PBE0@PBE run on β-yttrium disilicate, (110)-oriented surface, 10.7 Å thin film finished: theoretical minimum direct band gap = 6.709 eV
LDA run on AuCu3-type ScIn3 (space group Pm-3m), (111) surface, 12.9 Å film finished: work function φ = 4.32 eV